At the HSE level, U3Si (space group Pm-3m) (remark: doubtful: it includes the strain energy of another functional's geometry) shows a total energy with respect to the Fmmm structure of 40.39 meV atom⁻¹.
According to DFT-LDA, YTaN2O (space group P3221) (remark: doubtful: it includes the strain energy of another functional's geometry) has a total energy with respect to the Fmmm structure of 0.800 meV atom⁻¹.